{"compound": "Al₂Ru", "space_group": "I4/mmm", "system": "at a pressure of 20 GPa", "method": "TPSS", "volume [Å³ per atom]": 12.6}